Calculated properties

r2SCAN+rVV10 in VASP predicts that tricarbonyl(2,3-dimethylbutadiene)ruthenium adsorbed on bare Mo(110) (coverage 0.89 per nm², intact) (remark: this method missed its lab check; at best metastable, as a reacted form is lower in r2SCAN+rVV10) has an adsorption energy, negative when adsorption is favourable of -5.62 eV.
rev-vdW-DF2//r2SCAN+rVV10 predicts that XeF₂ adsorbed on hydroxylated m-HfO₂(-111), 2.3 terminal + 2.3 bridging OH nm⁻² (coverage 0.76 per nm², intact) (remark: not checked against measurements; at best metastable, as a reacted form is lower in r2SCAN+rVV10) has an adsorption energy, negative when adsorption is favourable of -0.85 eV.
rev-vdW-DF2//r2SCAN+rVV10 gives Ta(NMe2)5 adsorbed on Si(100)-(2×1), with one H on each dimer atom (coverage 0.85 per nm², intact) (remark: not checked against measurements) an adsorption energy, negative when adsorption is favourable of -0.75 eV.
ωB97M-V//r2SCAN+rVV10 predicts that P(OMe)3 adsorbed on hydroxylated α-Al2O3(0001), with 15.3 bridging OH per nm² (coverage 0.73 per nm², intact) (remark: not checked against measurements) has an adsorption energy, negative when adsorption is favourable of -0.84 eV.
RPBE//rev-vdW-DF2 predicts that the H₂ adsorbate on Ru(0001) (remark: the same calculation in rev-vdW-DF2 missed its lab check) has a surface binding energy of the adsorbate, Eb (negative if bound) of -0.28 eV.
rev-vdW-DF2//r2SCAN+rVV10 gives adsorbed OH on the clean p(2×2)-reconstructed Si₀.₅Ge₀.₅(100) surface with buckled dimers (coverage 0.82 per nm², intact) (remark: the same calculation in r2SCAN+rVV10 missed its lab check; one random arrangement of the alloy) an adsorption energy, negative when adsorption is favourable of -4.23 eV.
RPBE gives H₂O adsorbed on the Ir(111)(2×2)-O surface with O in fcc hollows at 1/4 ML (coverage 0.98 per nm², intact) (remark: not checked against measurements) an adsorption energy, negative when adsorption is favourable of -0.25 eV.
r2SCAN+rVV10 predicts that H2O adsorbed on fluorinated anatase TiO2(001), with 4.7 terminal F per nm² (coverage 0.78 per nm², intact) (remark: not checked against measurements; the real surface's reconstruction is left out) has an adsorption energy, negative when adsorption is favourable of -1.04 eV.
RPBE-D3//r2SCAN+rVV10 predicts that C₂H₄ adsorbed on hydroxylated α-cristobalite SiO₂(101) with 4.9 single Si–OH groups per nm² (coverage 0.61 per nm², intact) (remark: the same calculation in r2SCAN+rVV10 missed its lab check) has an adsorption energy, negative when adsorption is favourable of -0.33 eV.
RPBE-D3//r2SCAN+rVV10 gives MeOH adsorbed on fluorinated β-Ga2O3(010), with 2.9 terminal F and 8.7 bridging F per nm² (coverage 0.73 per nm², intact) (remark: not checked against measurements; the surface is metastable, as it has a lower form) an adsorption energy, negative when adsorption is favourable of -1.37 eV.
RPBE-D3//r2SCAN+rVV10 gives InCp adsorbed on hydroxylated wurtzite ZnO(10-10), with 3.0 terminal OH, 3.0 bridging OH and 3.0 H2O per nm² (coverage 0.75 per nm², intact) (remark: not checked against measurements) an adsorption energy, negative when adsorption is favourable of -0.47 eV.
vdW-DF2 predicts that Pt(MeCp)Me3 adsorbed on TiN(111), with a full layer of O in the places of the next N, and H on one O in three (coverage 1.08 per nm², intact) (remark: not checked against measurements; an idealized termination) has an adsorption energy, negative when adsorption is favourable of -0.76 eV.
optB88-vdW//rev-vdW-DF2 gives MoO₂Cl₂ on Si-terminated tetragonal MoSi₂(112) with 4.8 preadsorbed Cl atoms per nm² (1.24 nm² cell) (remark: the same calculation in rev-vdW-DF2 missed its lab check on clean surfaces; the surface itself rearranges; the layer rearranges into a higher form than its reference, and a lower one may exist) a surface binding energy of the adsorbate, Eb (negative if bound) of -1.62 eV.
r2SCAN+rVV10 gives SiCl₄ on p(2×1)-O/W(110), 0.5 ML O in threefold hollows (coverage 0.88 per nm², intact) (remark: not checked against measurements; at best metastable, as a reacted form is lower in r2SCAN+rVV10) an adsorption energy, negative when adsorption is favourable of -0.52 eV.
optB88-vdW//rev-vdW-DF2 gives SiH2I2 adsorbed on Ni/Si-terminated NiSi(111) (remark: the same calculation in rev-vdW-DF2 missed its lab check; some starts fell apart, so it may be short-lived) a surface binding energy of the adsorbate, Eb (negative if bound) of -0.75 eV and a formation energy (gas-phase references: HI, SiH₄, H₂) of -2.12 eV.
r2SCAN+rVV10 gives NMe3 adsorbed on β-Si3N4(0001) with 6.0 NH2 and 6.0 NH per nm² (coverage 0.67 per nm², intact) (remark: not checked against measurements) an adsorption energy, negative when adsorption is favourable of -0.39 eV.
optB88-vdW//rev-vdW-DF2 predicts that F adatom on Al-terminated Al₃Ti(110) (remark: the same calculation in rev-vdW-DF2 missed its lab check) has a surface binding energy of the adsorbate, Eb (negative if bound) of -5.40 eV and a formation energy with HF(g) and H₂(g) as reference states of -1.61 eV.
RPBE-D3//r2SCAN+rVV10 predicts that HCl adsorbed on hydroxylated monoclinic ZrO2(-111), with 2.3 terminal OH, 2.3 bridging OH and 2.3 H2O per nm² (coverage 0.75 per nm², intact) (remark: not checked against measurements; at best metastable, as a reacted form is lower in r2SCAN+rVV10) has an adsorption energy, negative when adsorption is favourable of -0.39 eV.
r2SCAN+rVV10//rev-vdW-DF2 gives Co(CO)₃(NO) adsorbed on Si-terminated CoSi₂(111) precovered with 2.7 Co per nm² (1.12 nm² cell) (remark: the same calculation in rev-vdW-DF2 missed its lab check on clean surfaces; an adsorbed state may be short-lived; it may split as it lands) a surface binding energy of the adsorbate, Eb (negative if bound) of -1.77 eV.
optB88-vdW//rev-vdW-DF2 predicts that Rh(acac)(cod) adsorbed on Rh(111) precovered with 0.6 acac per nm² (1.57 nm² cell, acac: acetylacetonate, cod: 1,5-cyclooctadiene) (remark: the same calculation in rev-vdW-DF2 missed its lab check on clean surfaces) has a surface binding energy of the adsorbate, Eb (negative if bound) of -2.76 eV and a ΔE_ads relative to the clean surface (positive = weaker adsorption) of -0.02 eV.
r2SCAN+rVV10//rev-vdW-DF2 gives SiI₂ adsorbed on the (131) surface of C54-phase TiSi₂ with mixed Si/Ti termination (lattice parameters a < b < c) (remark: the same calculation in rev-vdW-DF2 missed its lab check; some starts fell apart, so it may be short-lived) a surface binding energy of the adsorbate, Eb (negative if bound) of -3.36 eV and a formation energy (gas-phase references: HI, SiH₄, H₂) of -3.18 eV.
rev-vdW-DF2//r2SCAN+rVV10 gives NF₃ on the fully Si–OH terminated 4H-SiC(0001) surface (coverage 1.02 per nm², intact) (remark: not checked against measurements; an idealized termination) an adsorption energy, negative when adsorption is favourable of -0.16 eV.
r2SCAN+rVV10//rev-vdW-DF2 gives AlH₂F adsorbed on the Al/Ni-terminated NiAl(110) surface (remark: the same calculation in rev-vdW-DF2 missed its lab check) a surface binding energy of the adsorbate, Eb (negative if bound) of -2.41 eV and a ΔEf (vs. Al(s), HF(g), H₂(g)) of -2.74 eV.